First-principles data

Q: What does rev-vdW-DF2 give for atomic N on the ferromagnetic Co(0001) surface (the most weakly bound atom of an adsorbed layer of 4.2 N atoms/nm² (2 per cell), with the others left on the surface, most stable site)?
A: The N vib. freq. (fixed host, min. of 3 modes) is 466 cm-1, the N vibrational frequency (second highest of three modes, frozen lattice) is 468 cm-1 and the highest of the three vibrational frequencies of N (host atoms fixed) is 566 cm-1.